Simulation summary

Within r2SCAN+D3(BJ), silver gold gallium oxide (AgAu₃Ga₄O₈) in R3̄m, #166 is found to have an effective mass of electrons of 0.51 m0.